Simulation summary

Task: estimate the r2SCAN+rVV10//rev-vdW-DF2 result for BHOC(CF3)(CHC(CF3)(O)) adsorbed on Rh(111) (remark: the same calculation in rev-vdW-DF2 missed its lab check; the slab's lower magnetic state isn't used).
Answer: formation energy (against BH3(g), H2O(g), CH4(g), HF(g) and H2(g)) 5.75 eV

Q: What does PBEsol on r2SCAN geometries give for the twin-like I3 (T2) stacking fault on (0001) planes in zinc sulphide (P63mc) (remark: not checked against measurements)?
A: The fault energy is -14.7 mJ/m².

Task: estimate the r2SCAN with semicore states result for an In atom (bonded to 5 O at 2.06 to 2.25 Å) in a-In2O3 (quenched sample no. 3, free of defects) (remark: such values missed their lab check, which had only other elements; a learned potential made the glass).
Answer: quadrupole coupling C_Q of ¹¹⁵In 334 MHz

Q: What does r2SCAN+rVV10 give for atomic H adsorbed on GaN(0001), with H on three in four of the top Ga atoms (θ = 0.95 nm⁻²) (remark: the slab has an unscreened polarization field; at best metastable, as a reacted form is lower in r2SCAN+rVV10; a bond of the surface opens)?
A: The net Bader charge on the adsorbate is 0.38 e, the vacuum level shift on adsorption is -0.13 eV and the magnitude of the adsorbate's Hirshfeld spin moment is 0.02 μB.

Task: estimate the r2SCAN+rVV10 result for pseudomorphic Hf on clean TiC(100) (1 ML coverage).
Answer: work function 4.30 eV, shortest distance from the first layer to substrate C 2.17 Å, Bader charge per atom of the first layer 0.37 e, magnitude of the top layer's Hirshfeld spin moment per atom 1.12 μB and top layer's d-band centre relative to the Fermi level 1.83 eV

Q: What does rev-vdW-DF2 give for CH adsorbed on Si-terminated CoSi2(111) precovered with 13.5 Si per nm² (1.12 nm² cell)?
A: The shortest bond from adsorbate C to surface Si is 1.92 Å and the C-H bond length within the adsorbate is 1.10 Å.

Task: estimate the HSE06 hybrid DFT result for an O vacancy defect next to Cl substituting for O (VO–ClO) in baddeleyite (zirconium dioxide) (lowest-energy state along the hop path) (remark: a rival form or path lies close; not checked against measurements).
Answer: relaxation volume (charge +3, Fermi level at the valence band top) 9.5 Å³ and relaxation volume (charge +3, Fermi level at the conduction band bottom) 7.7 Å³

Task: estimate the PBEsol on HSE06 geometries result for F on O's site in rutile TiO2 (P42/mnm) (charge 0, spin 1/2, about Cs symmetry, nucleus: O with 3 Ti at 1.88 to 1.98 Å, 1.98 Å from the atom with the most spin).
Answer: isotropic ¹⁷O hyperfine coupling a 4.96 MHz, axial ¹⁷O hyperfine coupling b (A∥ = a + 2b) -2.53 MHz and net spin on the atom (in its Voronoi cell) 0.015 electrons

Q: What does r2SCAN meta-GGA give for Pd3Be (Cmcm) (r2SCAN-relaxed structure, a < c < b)?
A: The ballistic conductance per area (across the (001) plane) is 0.540 ×10¹⁵ S/m², the ballistic conductance per area (across the (100) plane) is 0.737 ×10¹⁵ S/m², the ballistic conductance per area (across the (010) plane) is 0.575 ×10¹⁵ S/m², the ballistic conductance per area (across the (110) plane) is 0.714 ×10¹⁵ S/m², the ballistic conductance per area (across the (101) plane) is 0.701 ×10¹⁵ S/m² and the ballistic conductance per area (across the (011) plane) is 0.532 ×10¹⁵ S/m².

Q: What does r2SCAN meta-GGA give for the H interstitial next to a Si vacancy defect (H_{i}–Vac_{Si}) in β-silicon nitride (defect charge of -3)?
A: The Bader charge of N (one atom 1.4 Å from the defect's centre) is -2.08 e, the Bader charge of N (mean over 3 atoms 2.0 Å from the defect's centre) is -2.21 e, the Bader charge of Si (one atom 2.6 Å from the defect's centre) is 3.08 e, the Bader charge of Si (one atom 2.7 Å from the defect's centre) is 3.09 e, the Bader charge of Si (mean over 2 atoms 2.9 Å from the defect's centre) is 3.08 e and the Bader charge of N (one atom 3.0 Å from the defect's centre) is -2.31 e.

Task: estimate the ωB97M-V//ωB97X-D3(BJ) result for the gas-phase dissociation HfI(NMe2)2⁻ → Hf(NMe2)2 + I⁻ (remark: not checked against measurements).
Answer: dissociation energy at 0 K 1.19 eV

Task: estimate the PBE0-D3(BJ)//ωB97X-D3(BJ) result for the gas-phase dissociation SnH2Et2 → SnHEt2 + H (remark: not checked against measurements).
Answer: bond dissociation energy at 0 K 3.09 eV